{"compound": "FeTeO4F", "space_group": "C2/c, No. 15", "method": "r²SCAN", "remark": "not the ground state", "formation energy [eV/atom]": -1.30}